Computed values

amorphous HfO2 with 6.7 OH per nm², Cl atom (bonded to Ti; accepting 3 H bonds from O; one of 3 alike) of intact adsorbed TiCl4, coverage 0.84 per nm² / r²SCAN ΔSCF on r²SCAN+rVV10 geometries (remark: its lab check passed, but had no case like this; one small patch, and a learned potential made the glass; a bond of the surface opens) / Cl 2p3/2 XPS binding energy referred to the vacuum level of the surface before adsorption and calibrated to a single measured peak: 202.84 eV